formula, space group, method, magnetic moment [μB per atom]
CoNi2Sn2S2, C2/m, PBE, 0.1